r2SCAN+U gives Bi$_{16}$Ni$_7$MoO$_{48}$ (C2/m, #12) (remark: the magnetic order is undecided) a maximum on-site magnetic moment of 1.70 μ_B, a μ_0M_s of 0.03 T, an absolute spin polarisation at the Fermi level of 2 % and an energy gain of the FM state over the most stable alternative spin configuration of -8 meV per magnetic atom.